Within r²SCAN+rVV10, amorphous Sb-Se-As (39 at.% Se and 19 at.% As, balance Sb) (remark: a learned potential made the glass; this method failed its lab check; its conductivities tend to be low) is found to have a vibrational thermal conductivity at 100 K in the Allen–Feldman model of 0.153 W/(m·K), a vibrational thermal conductivity at 150 K in the Allen–Feldman model of 0.163 W/(m·K), a vibrational thermal conductivity at 200 K in the Allen–Feldman model of 0.166 W/(m·K), a vibrational thermal conductivity at 250 K in the Allen–Feldman model of 0.168 W/(m·K), a vibrational thermal conductivity at 400 K in the Allen–Feldman model of 0.170 W/(m·K) and a vibrational thermal conductivity at 500 K in the Allen–Feldman model of 0.171 W/(m·K).